Na₂Tl₃GaBr₆ (space group C2/m) by r2SCAN+rVV10 -> mean Bader basin volume (Na) 9.8 Å³, mean Bader basin volume (Tl) 32.1 Å³, mean Bader basin volume (Ga) 23.9 Å³, mean Bader basin volume (Br) 39.2 Å³
In₃AlF₆ (space group Fm-3m) by r²SCAN -> mean Bader basin volume (In) 26.6 Å³, mean Bader basin volume (Al) 3.0 Å³, mean Bader basin volume (F) 14.4 Å³
DyMgSn (space group I4/mmm) by r²SCAN -> mean Bader basin volume (Dy) 20.0 Å³, mean Bader basin volume (Mg) 10.5 Å³, mean Bader basin volume (Sn) 45.2 Å³
C₁₄H₁₂Cl₂Te₂ (space group C2/c) by r2SCAN+rVV10 -> mean Bader basin volume (C) 10.3 Å³, mean Bader basin volume (H) 6.4 Å³, mean Bader basin volume (Te) 39.1 Å³, mean Bader basin volume (Cl) 31.4 Å³
LaInGe (space group Cmcm) by r²SCAN -> mean Bader basin volume (La) 24.4 Å³, mean Bader basin volume (In) 29.5 Å³, mean Bader basin volume (Ge) 29.5 Å³
Mn₂Fe (space group Cmcm) by r²SCAN -> mean Bader basin volume (Mn) 12.8 Å³, mean Bader basin volume (Fe) 13.2 Å³
Na₁₄Al₄O₁₃ (space group P2₁/c) by r²SCAN -> mean Bader basin volume (Na) 9.2 Å³, mean Bader basin volume (Al) 3.5 Å³, mean Bader basin volume (O) 20.8 Å³
Ba₄ZrOs₃O₁₂ (space group R-3m) by r²SCAN -> mean Bader basin volume (Ba) 22.4 Å³, mean Bader basin volume (Zr) 9.9 Å³, mean Bader basin volume (Os) 11.4 Å³, mean Bader basin volume (O) 12.6 Å³
BaZnMnSe₃ (space group Cmcm) by r2SCAN+rVV10 -> mean Bader basin volume (Ba) 26.6 Å³, mean Bader basin volume (Zn) 13.0 Å³, mean Bader basin volume (Mn) 12.9 Å³, mean Bader basin volume (Se) 31.7 Å³
Ba₈PtAu₃ (space group C222) by r²SCAN -> mean Bader basin volume (Ba) 48.3 Å³, mean Bader basin volume (Pt) 45.5 Å³, mean Bader basin volume (Au) 51.6 Å³
K2CaCr2O8·2H2O (space group P-1) by r²SCAN -> mean Bader basin volume (K) 19.5 Å³, mean Bader basin volume (Ca) 12.0 Å³, mean Bader basin volume (Cr) 7.3 Å³, mean Bader basin volume (O) 18.1 Å³, mean Bader basin volume (H) 1.6 Å³
C₂₂H₂₀CdN₆O₁₀ (space group P-1) by r2SCAN+rVV10 -> mean Bader basin volume (Cd) 15.7 Å³, mean Bader basin volume (C) 8.8 Å³, mean Bader basin volume (O) 17.3 Å³, mean Bader basin volume (N) 14.0 Å³, mean Bader basin volume (H) 4.4 Å³
Cu₇Ag₂Au₂ (space group P-1) by r²SCAN -> mean Bader basin volume (Cu) 12.0 Å³, mean Bader basin volume (Ag) 16.3 Å³, mean Bader basin volume (Au) 19.3 Å³
Na₂Mn₂Fe(PO₄)₃ (space group C2) by r2SCAN+U -> mean Bader basin volume (Na) 8.6 Å³, mean Bader basin volume (Mn) 10.1 Å³, mean Bader basin volume (Fe) 7.9 Å³, mean Bader basin volume (P) 2.8 Å³, mean Bader basin volume (O) 14.3 Å³
RhPt₃Sn₄ (space group P2/m) by r²SCAN -> mean Bader basin volume (Rh) 19.2 Å³, mean Bader basin volume (Pt) 22.3 Å³, mean Bader basin volume (Sn) 18.4 Å³
Sc₈Ag₂Sn (space group C2/m) by r²SCAN -> mean Bader basin volume (Sc) 16.6 Å³, mean Bader basin volume (Ag) 35.1 Å³, mean Bader basin volume (Sn) 42.6 Å³
Pd₂PtBi (space group Pmma) by r²SCAN -> mean Bader basin volume (Pd) 16.4 Å³, mean Bader basin volume (Pt) 18.8 Å³, mean Bader basin volume (Bi) 18.3 Å³
BaPd (space group P63/mmc) by r²SCAN -> mean Bader basin volume (Ba) 30.2 Å³, mean Bader basin volume (Pd) 32.1 Å³
RhCuZn₂ (space group P4/mmm) by r²SCAN -> mean Bader basin volume (Rh) 16.6 Å³, mean Bader basin volume (Cu) 12.1 Å³, mean Bader basin volume (Zn) 11.4 Å³
Hf2MoC3 (space group P-3m1) by r²SCAN -> mean Bader basin volume (Hf) 10.7 Å³, mean Bader basin volume (Mo) 11.7 Å³, mean Bader basin volume (C) 12.3 Å³
Pd₂AgZn₃ (space group P4/mmm) by r²SCAN -> mean Bader basin volume (Pd) 16.8 Å³, mean Bader basin volume (Ag) 17.7 Å³, mean Bader basin volume (Zn) 11.9 Å³
Bi(SO₃)F (space group P2₁/m) by r²SCAN -> mean Bader basin volume (Bi) 18.5 Å³, mean Bader basin volume (S) 14.5 Å³, mean Bader basin volume (O) 16.3 Å³, mean Bader basin volume (F) 17.6 Å³
SrCdTc2O8 (space group I-4) by r²SCAN -> mean Bader basin volume (Sr) 15.5 Å³, mean Bader basin volume (Cd) 14.5 Å³, mean Bader basin volume (Tc) 10.7 Å³, mean Bader basin volume (O) 13.8 Å³
CuZn₆Ga (space group P4/mmm) by r²SCAN -> mean Bader basin volume (Cu) 13.6 Å³, mean Bader basin volume (Zn) 13.9 Å³, mean Bader basin volume (Ga) 16.4 Å³